1. IrSiTe(001) surface (P2_1/c), t_film = 8.7 Å: HSE12s (remark: doubtful: it includes the strain energy of another functional's geometry) γ_surf 1.20 J/m²